| compound | symmetry | method | remark | mixing energy relative to In and Ge in the I4/mmm structure [meV/atom] |
|---|---|---|---|---|
| InGe | P4/mmm | rSCAN | doubtful: it includes the strain energy of another functional's geometry | 22.34 |